{"compound": "HfMoSe2Te2", "space_group": "#156", "method": "r2SCAN+rVV10", "mass density [g cm⁻³]": 7.524, "average nearest-neighbor distance [Å]": 2.669, "lattice constant a [Å]": 3.654, "c lattice constant [Å]": 13.12, "⟨dNN⟩ (Mo site, 6-fold coordination) [Å]": 2.670}
{"compound": "Cr3Rh2Sn2", "space_group": "P63/mmc", "method": "GGA-PBE", "maximum site-projected spin moment [μ_B]": 2.750}
{"compound": "HfSnO4", "space_group": "Cmmm", "method": "GGA-PBEsol", "cell volume per atom [Å3/atom]": 13}
{"compound": "rutile titanium dioxide", "system": "biaxially strained by +2.25% in the (001) plane", "method": "GW (G0W0 from PBE)", "calculated smallest direct gap [eV]": 3.099, "experiment": "unstrained TiO2 (rutile, P42/mnm): smallest direct gap 3.2 eV"}